Simulation summary

Q: What does ωB97M-V/SMD//B3LYP-D4 give for the second transition state in the aqueous cleavage of the Si-C bond of Si(OH)3-CH(SiH3)2 (a cluster model of SiC or SiCO) by OH⁻ (3 further explicit waters, etchant at 1 mol/L, associative path; at this point: Si-C breaks and H transfer)?
A: The Si–C(leaving group) Wiberg bond index is 0.21, the IAO net charge q(Si) of the central atom is 1.87 e and the intrinsic atomic orbital (IAO) charge of the departing carbon is -1.37 e.

Q: What does ωB97M-V//ωB97X-D3(BJ) give for the gas-phase ion-pair formation e⁻ + Ru(allyl)2 → Ru(allyl)⁺ + allyl⁻ + e⁻ (remark: not checked against measurements; unsure, as CCSD(T) disagrees; a ground state's spin is unsure)?
A: The 0 K thermochemical limit for the reaction is 9.07 eV.

Task: estimate the RPBE-D3//r2SCAN+rVV10 result for Ti(NMe2)4 adsorbed on bare MgO(100) (coverage 0.71 per nm², intact) (remark: not checked against measurements).
Answer: E_slab+ads − E_slab − E_ads,free -1.55 eV

Q: What does r2SCAN with HSE06 band edges give for substitutional B on the As site (B_As) in CuAu-I GaAlAs2 (an ordered alloy) (remark: a further charge may be stable)?
A: The highest thermodynamically stable charge state is 0.00 e and the lowest stable net charge is -2 e.

Q: What does transition-state theory on optB88-vdW//r2SCAN+rVV10 give for HfCl4 adsorbed on a full inhibitor layer of acetylacetone (enol) (bound by Hacac + NH2* → C5H7O2* + NH3; 3.4 per nm²), less one molecule per cell, on a-Si3N4 with 4.3 NH2/nm² and 4.3 NH/nm² (1.16 nm² cell, gas at 10 Pa) (remark: not checked against measurements; one patch of a glass that a learned potential made; the slab has a lower form; with estimated vibrations)?
A: The log10 of the equilibrium fractional coverage by the intact molecule at 250 °C, ignoring reactions is -0.2.

Task: estimate the ωB97M-V/C-PCM//B3LYP-D4 with no outer waters result for the aqueous equilibrium [Y(H2O)8]³⁺ + C2O4²⁻ ⇌ [Y(C2O4)(H2O)7]⁺ + H2O (ligand, in any protonation state: oxalate) (remark: the same calculation in ωB97M-V/SMD missed its lab check).
Answer: binding constant expressed as log10 K at 25 °C 23.2

Q: What does LAK on r2SCAN geometries give for an O atom (bonded to 1 Ga and 2 Zn; 3.37 Å from the defect) at an O vacancy (charge 0; the missing O was bonded to 2 Ga and 2 Zn; nearest metals Ga at 1.4 Å, Ga at 1.6 Å, Zn at 2.3 Å, Zn at 2.8 Å and Zn at 2.9 Å) in amorphous oxide of Ga and Zn in the atomic ratio 1:1 (remark: such values missed their lab check; a learned potential made the glass)?
A: The electric quadrupole coupling constant C_Q of the O-17 nucleus is 3.73 MHz.

Q: What does LAK on r2SCAN geometries give for an In atom (bonded to 5 O; 2.85 Å from the defect) at interstitial H (charge +1; as a hydroxyl; nearest metals Zn at 2.4 Å, Zn at 2.5 Å, Zn at 2.6 Å, In at 2.7 Å and Zn at 2.8 Å) in amorphous In-Zn oxide (In:Zn = 1:3) (remark: such values missed their lab check, which had only other elements; a learned potential made the glass; includes a lasting rearrangement of the glass)?
A: The ¹¹⁵In NQCC (C_Q) is -241 MHz.

Task: estimate the scalar-relativistic Hartree-Fock result for a pair of neutral Te and Tl atoms in vacuum (lowest electronic state found, head-on collision, by centre-of-mass energy) (remark: not checked against measurements; lacks spin-orbit coupling, which matters here).
Answer: apsis of the collision at 1 eV 2.208 Å, apsis of the collision at 3 eV 2.072 Å, apsis of the collision at 10 eV 1.846 Å, apsis of the collision at 30 eV 1.592 Å and apsis of the collision at 100 eV 1.301 Å

Q: What does HSE give for substitutional P on the Si site paired with a C vacancy defect (P_Si–v_C) in 3C-SiC (F-43m, cubic) (in its lowest form at each charge) (remark: not checked against measurements)?
A: The ε(+2/+1) − E_VBM at ΔV/V = -1.5% (hydrostatic) is 1.053 eV, the ε(+2/+1) − E_VBM at ΔV/V = +1.5% (hydrostatic) is 1.086 eV, the charge transition level ε(+2/+1) relative to the VBM at +2% biaxial strain in the (001) plane, most favorable defect orientation is 0.939 eV, the ε(+2/+1) − E_VBM for the lowest-energy orientation under [110] uniaxial stress at -1% strain is 0.952 eV and the ε(+2/+1) − E_VBM for the lowest-energy orientation under [110] uniaxial stress at +1% strain is 0.997 eV.

Task: estimate the CCSD(T)//ωB97X-D3(BJ) result for gaseous ZrEtCl3 (name: trichloro(ethyl)zirconium) (remark: not checked against measurements).
Answer: VIE 9.85 eV, IE_ad 9.02 eV, vertical electron affinity EA_v 0.57 eV, adiabatic electron affinity Eea 1.16 eV and anion vertical electron detachment energy (VEDE) 1.75 eV

Q: What does ωB97X-D3(BJ) give for gaseous SeH⁺ (triplet, cation of: selenium monohydride)?
A: The zero point energy (ZPE) is 0.149 eV and the harmonic wave number ν̃_harm is 2398 cm⁻¹.

Q: What does r2SCAN with HSE06 band edges + a polaron self-interaction correction give for substitutional F on the O site (F_O) in m-ZrO2 (on the 4e site with 3 Zr + 1 O neighbours at a mean 2.21 Å) (remark: such peaks were too low in GaN; this method missed its lab check on levels)?
A: The peak photon energy emitted if hole capture by the 0 charge state is radiative is 4.10 eV.

Task: estimate the B2GP-PLYP-D3(BJ)//ωB97X-D3(BJ) result for the gas-phase dissociative ionization e⁻ + SiH3(iPr-amd) → SiH3⁺ + iPr-amd + 2 e⁻ (iPr-amd: N,N'-diisopropylacetamidinato) (remark: not checked against measurements).
Answer: 0 K thermochemical limit for the reaction 11.99 eV

Q: What does r2SCAN+rVV10 give for the reaction Ru(dmbd)(CO)3 → C9H9O3Ru* + H* (by C-H scission, on the surface's metal atoms; Ru(dmbd)(CO)3 = tricarbonyl(2,3-dimethylbutadiene)ruthenium) on Mo(110) with a (2×1) array of threefold-coordinated O adatoms at a coverage of 0.5 ML (1.12 nm² cell) (remark: this method missed its lab check on barriers; includes a rearrangement of the surface)?
A: The energy barrier with respect to the adsorbed state is 1.85 eV.

Q: What does DD-RSH-CAM give for a Ti interstitial defect (Ti_i) in t-HfO2 (remark: a lower state may be missing; less sure for a partly filled d or f shell; this method missed its lab check)?
A: The trap level Et − Ev (0/+1) is 5.54 eV and the trap depth Ec − Et (0/+1) is 1.78 eV.

Q: What does r2SCAN-D4//PBE0-D3(BJ) give for the gas-phase reaction MgCpCl → MgCp + Cl (remark: not checked against measurements)?
A: The enthalpy of bond dissociation at 298 K is 469.6 kJ mol⁻¹.

Task: estimate the PBEsol ΔSCF on r2SCAN+rVV10 geometries result for an N atom (bonded to 2 C and Hf; one of 2 alike) of intact adsorbed HfCp(NMe2)3 on NiAl(110) (clean surface) (coverage 1.08 per nm²) (remark: its lab check passed, but had no case like this; the hole is probably overscreened in this small cell; a charge-transfer final state, so the main line may lie higher).
Answer: N 1s BE (vs. EF, one-point calibration to experiment) 399.17 eV

Task: estimate the LAK result for C40 NbSi2 (remark: not checked against measurements).
Answer: ρ₀λ product along a (constant mean free path approximation) 20.0 ×10⁻¹⁶ Ω m², ρ₀λ product along c (constant mean free path approximation) 20.5 ×10⁻¹⁶ Ω m² and ρλ averaged over directions at constant λ 20.2 ×10⁻¹⁶ Ω m²

Task: estimate the ωB97M-V//ωB97X-D3(BJ) result for the gas-phase dissociative ionization e⁻ + PhCOOH → C7H5O (SMILES O=[C]c1ccccc1) + OH⁺ + 2 e⁻ (parent molecule: benzoic acid).
Answer: 0 K thermochemical limit for the reaction 17.66 eV

Task: estimate the r2SCAN+rVV10 result for ZB AlN containing 4.17% erbium (cation basis) (stress-free, one quasi-random Al46Er2N48 cell) (remark: not checked against measurements).
Answer: relative energy with respect to the wurtzite phase 55.0 meV per formula unit

Task: estimate the LAK result for CaPdIn (Pnma, orthorhombic) (r2SCAN structure, axes b < a < c).
Answer: ballistic-limit conductance per cross-sectional area, current crossing the (111) plane 0.509 ×10¹⁵ S/m²

Task: estimate the r²SCAN result for one N atom replacing one O atom in a-InGaZnO4 (at an O site originally bonded to Ga at 1.93 Å, Zn at 1.95 Å, Ga at 1.97 Å) (remark: a learned potential made the glass; not checked against measurements, and a related check on crystals missed; a single hole may be bound too weakly; one site in one model).
Answer: trap depth Ec − Et (-1/0) -0.01 eV and trap level Et − Ev (-1/0) 1.55 eV

Task: estimate the one-shot HSE06 on r2SCAN+rVV10 orbitals and geometries result for a free-standing (100) film of 6 cation layers cut from rutile (P42/mnm) TiO2 (in-plane lattice relaxed, with areas as cut, bare) (remark: not checked against measurements; the k-mesh can miss a band edge).
Answer: ionization energy averaged over both surfaces 8.68 eV